Calculated properties

Task: estimate the B2GP-PLYP-D3(BJ)//ωB97X-D3(BJ) result for the gas-phase DI process e⁻ + Ta(SiCl3)Cl4 → 2e⁻ + TaCl4⁺ + SiCl3 (remark: not checked against measurements).
Answer: thermochemical threshold energy at 0 K 9.22 eV

Task: estimate the CCSD(T)//ωB97X-D3(BJ) result for the electron-attachment-induced cleavage of vapor-phase SeF5 into neutral SeF4 and the atomic fluorine anion (remark: not checked against measurements).
Answer: thermochemical threshold energy at 0 K -2.14 eV